First-principles data

According to DFT (PBE), ordered BaZr0.5Ti0.5O3 (P4/mmm) has a lattice constant a of 5.823 Å, a c of 4.154 Å, a mass per unit volume of 6.010 g/cm3, an average nearest-neighbor distance ⟨d_NN⟩ of 2.203 Å and an average distance between Ti and its 6 nearest neighbours of 2.022 Å.